DFT results

- Au₂Mg₂Cs₂Se₃S (#8): PBE0 calculated band gap E_g 3.76 eV
- ZrZnGa intermetallic (#12): AM05 calculated band gap E_g 0.00 eV
- titanium niobium silicide Ti₂NbSi₂ (#127): HSE12 calculated band gap E_g 0.00 eV
- MgPb₂SSe₂ (#44): HSE06 calculated band gap E_g 0.99 eV